WNi (#123), +0.8% isotropic strain within the (001) plane
functional: LDA
near-Fermi-level density of states (DOS, window half-width ≈ 0.2 eV): 0.841 states/eV per atom
mean Fermi velocity ⟨vF⟩: 4.365 10⁵ m/s
E(ε) − E(0): 2.301 meV per atom
avg. in-plane stress (+ = tension): 4.069 GPa